{"compound": "CHCHCCHCC(a) → CCHCC(a) + C₂H₂(a) on the iridium (100) surface", "method": "harmonic transition-state theory on optB88-vdW//rev-vdW-DF2", "remark": "the same calculation in rev-vdW-DF2 missed its lab check on barriers", "log10 of the forward rate constant in s⁻¹ (200 °C)": -0.2, "log10 of the forward rate constant in s⁻¹ (300 °C)": 2.1, "log10 of the forward rate constant in s⁻¹ (400 °C)": 3.8, "log10 of the backward rate constant in s⁻¹ (300 °C, per site at unit coverages)": 2.0}
{"compound": "reaction MoHCp(CO)3* → MoH(CO)3* + (Cp)* on Mo(110) precovered with 1.7 (Cp) per nm²", "system": "cell cross-section 1.75 nm^2", "method": "harmonic transition-state theory on r2SCAN+rVV10//rev-vdW-DF2", "remark": "the same calculation in rev-vdW-DF2 missed its lab check on clean surfaces' barriers; an adsorbed state may be short-lived; it may split as it lands; only an estimate, as no saddle converged; may be too fast, as any rise to the separated fragments isn't counted", "log10 of the forward rate constant in s⁻¹ (200 °C)": -19.0, "log10 of the forward rate constant in s⁻¹ (300 °C)": -13.6, "log10 of the forward rate constant in s⁻¹ (400 °C)": -9.7}
{"compound": "reaction Rh(Cp)* + H* → Rh* + CpH* on Rh(211)", "method": "harmonic transition-state theory on rev-vdW-DF2", "remark": "this method missed its lab check on barriers; an adsorbate's ring lies on the surface, and has nearly left its metal; only an estimate, as no saddle converged", "log10 of the forward rate constant in s⁻¹ (200 °C, per site at unit coverages)": 3.6, "log10 of the forward rate constant in s⁻¹ (300 °C, per site at unit coverages)": 5.2, "log10 of the forward rate constant in s⁻¹ (400 °C, per site at unit coverages)": 6.4}